[ωB97M-V//ωB97X-D3(BJ)] gas-phase dissociation Hf(NMe2)3(OMe)⁺ → Hf(NMe2)3 + OCH3⁺ (rearranged) (remark: not checked against measurements): dissociation energy at 0 K = 5.45 eV
[r2SCAN+rVV10] α-cristobalite SiO₂(101) with 4.9 Q³ silanols/nm², N atom (in a molecule with no bond to the surface; bonded to 2 C and Hf; accepting an H bond from O; one of 3 alike) of intact adsorbed HfCp(NMe2)3, coverage 0.61 per nm²: bond length N-C = 1.47 Å, bond length N-Hf = 2.13 Å, hydrogen-bond length from H to its acceptor (accepted from O) = 1.57 Å, height above the adsorbate-free surface's top heavy atom = 2.3 Å
[ωB97M-V//PBE0-D3(BJ)] the gas-phase reaction Ti(MeCp)Cl3 → Ti(MeCp)Cl2 + Cl: bond dissociation enthalpy at 298 K = 333.9 kJ/mol, Gibbs energy of reaction at 298 K and 1 bar = 289 kJ/mol, Gibbs energy of reaction at 500 K and 1 bar = 259 kJ/mol, Gibbs energy of reaction at 700 K and 1 bar = 230 kJ/mol
[B2GP-PLYP-D3(BJ)//ωB97X-D3(BJ)] gas-phase dissociation SiCl2(PMe3) → SiCl(PMe3) + Cl (remark: not checked against measurements): bond dissociation energy at 0 K = 4.19 eV
[transition-state theory on HSE06-D3(BJ)//r2SCAN+rVV10] a-Si₃N₄ surface bearing 4.3 NH₂ groups and 4.3 NH groups per nm², tris(acetylacetonato)ruthenium adsorbed, 2.33 nm² cell (remark: not checked against measurements; one patch of a glass that a learned potential made; the slab has a lower form): Arrhenius activation energy of molecular desorption (250 °C) = 1.21 eV, log10 of the rate constant of molecular desorption in s⁻¹ (150 °C) = 5.9, log10 of the rate constant of molecular desorption in s⁻¹ (250 °C) = 8.7, log10 of the rate constant of molecular desorption in s⁻¹ (350 °C) = 10.5, log10 of the rate constant of molecular desorption in s⁻¹ (450 °C) = 11.9
[r2SCAN on r2SCAN+rVV10 geometries] pristine CoSi₂(111) terminated by a complete Si–Co–Si triple layer, surface Si atom (bonded to H, 3 Co and 3 Si; 0.1 Å below the adsorbate-free surface's top heavy atom) beside reacted SiH2(NHtBu)2 (split into C8H21N2Si (on Co and Si) and H (on Co and Si)), coverage 0.91 per nm² (remark: other products may be lower): Bader charge of Si (ground state) = 0.91 e, Bader charge of Si (with the core hole, counting its charge) = -0.23 e
[r2SCAN ΔSCF on r2SCAN+rVV10 geometries] bare TiN(100), surface Ti atom (bonded to 5 N, and to O of the adsorbate; 0.1 Å above the adsorbate-free surface's top heavy atom; one of 2 alike) beside intact adsorbed O2, coverage 0.86 per nm² (remark: its lab check passed, but had no case like this): core-level Ti 2p3/2 binding-energy shift (relative to the substrate's own line) = 0.58 eV, initial-state part of the Ti 2p3/2 shift (relative to the substrate's own line) = 0.52 eV, final-state (screening) part of the Ti 2p3/2 shift (relative to the substrate's own line) = 0.06 eV
[LAK on r2SCAN geometries] amorphous In-Ga-Zn-O (In:Ga:Zn = 4:2:3), Ga atom (bonded to 4 O at 1.84 to 1.88 Å), defect-free, quenched sample 2 (remark: such values missed their lab check; a learned potential made the glass): quadrupole coupling C_Q of ⁷¹Ga = -8.3 MHz
[transition-state theory on optB88-vdW//r2SCAN+rVV10] clean W(110) surface, reaction [C2H3O2]* + AlMe2(OiPr) → Me* + [C2H3O2]AlMe(OiPr)* (AlMe2(OiPr) = isopropoxodimethylaluminium) at a full inhibitor layer of acetic acid (bound by AcOH → C2H3O2* + ½ H2; 7.4 per nm²), 1.48 nm² cell, gas at 10 Pa (remark: not checked against measurements; a higher saddle may lie on the way; from a constrained structure, not a true saddle; the product can fall back, so it assumes a further step that takes 1 s; with estimated vibrations): log10 of the net rate per site in s⁻¹, ignoring competing reactions (150 °C) = -22.2, log10 of the net rate per site in s⁻¹, ignoring competing reactions (250 °C) = -19.1, log10 of the net rate per site in s⁻¹, ignoring competing reactions (350 °C) = -18.5
[GGA-PBEsol] a 6-atom Pt cluster on Mo(110), lowest form found, unreacted with the surface (remark: the same calculation in r2SCAN+rVV10 missed its lab check; the program warned about an electronic state): binding energy per atom against free atoms (positive if bound) = 7.13 eV
[HSE] Si vacancy near the interface of nitrided SiO2 on 4H-SiC(11-20), 2.2 Å into the 4H-SiC from interface 1 (remark: one site in one model; a nearby site is lower; a lower state of another sort isn't counted; this method missed its lab check): transition level above valence band of 4H-SiC (-2/-3) = 2.94 eV
[HSE06 ΔSCF on r2SCAN+rVV10 geometries] pristine p(2×2)-reconstructed Ge(100) with buckled dimers, surface Ge atom (bonded to 3 Ge, and to Cl of the adsorbate; 0.5 Å below the adsorbate-free surface's top heavy atom) beside reacted SiHCl3 (split into Cl2HSi (on Ge) and Cl (on Ge)), coverage 0.78 per nm² (remark: its lab check passed, but had no case like this; a 3p hole stands in for the 3d one; other products may be lower): core-level Ge 3d5/2 binding energy (from the vacuum level of the adsorbate-free surface, calibrated to one measured line) = 34.35 eV, core-level Ge 3d5/2 binding-energy shift (relative to the substrate's own line) = 0.53 eV
[LDA on r2SCAN+rVV10 geometries] polar orthorhombic Pca2₁ Hf₀.₅Zr₀.₅O₂ with La on an Hf site paired with a vacant O site at the 180° domain wall on (100), with the tetragonal pattern kept and the polar layers in register, cations ordered in planes that alternate along c, charge +1, defect at (0, 0, 0) and (0.25, -0.25, 0.25) of the non-polar parent's cell, 3-fold O site, one defect per 51 Å² of wall, wall moving with oxygen staying in its cation tetrahedron (remark: not checked against measurements; depends on the cell's width): barrier for the same area of wall without the defect = 0.293 eV
[PBE0-D3(BJ)] gas-phase reaction Ru(acac)3 → Ru(acac)2(CH3) + CH3C(O)CHCO, acac: acetylacetonate (remark: not checked against measurements): reaction enthalpy at 298 K = 232.5 kJ/mol, reaction entropy at 298 K and 1 bar = 223 J/(mol K)
[PBE0-D3(BJ)//ωB97X-D3(BJ)] gas-phase oxidative addition Mo(CH2CHCH2)Cp(CO) + H2O → MoH(CH2CHCH2)Cp(OH)(CO) (remark: the same calculation in ωB97M-V missed its lab check on transition metals' reaction enthalpies): reaction enthalpy at 298 K = -35.3 kJ/mol
[r²SCAN] H_i in low-density a-InGaZnO₄ (ρ = 4.75 g/cm³), charge +1, as a hydroxyl whose O is bonded to Ga at 1.97 Å, In at 2.24 Å, Zn at 2.31 Å, with the next O 2.61 Å from H (remark: a learned potential made the glass; this method's wavenumbers just missed their lab check): harmonic O-H stretch wavenumber = 3751 cm-1, O-H bond length = 0.966 Å, Bader charge of H = 0.57 e